Calculations on PdRhBa2 (space group R3m, no. 160) (uniaxial strain ∥ [1-100]: +2.25%) with r2SCAN yield a lowest ω_opt(Γ) (< 0 if imaginary) of 47.26 1/cm.
With HSE06, we obtain for YTlSe2 (space group R-3m) a calculated E_gap of 1.83 eV.